DFT results

We ran DFT-LDA on a Cd-for-Al substitution (site 4 of 4) in Al₄Se₃S (P3m1) (1-in-16 replacement) and found that its total spin moment m_s of the cell is 0.954 μ_B and its maximum spin magnetic moment on a single atom is 0.167 μ_B.
We ran DFT-LDA on a freestanding sheet of Mo₂S₃Se (C2/m) (1 layer thick) (remark: doubtful) and found that its electron affinity (EA) is 4.54 eV.
When Mo₃Fe₃Al₂C₂ (P-4m2) is calculated with MACE-MPA-0 (machine-learned potential), the c44 is 72.15 GPa and the ν_VRH is 0.323.
When the (11-20) surface of GaAlP2 (R3m) (5.8 Å film) is calculated with PET-OMat-S (machine-learned potential), the surface energy σ is 0.87 J/m².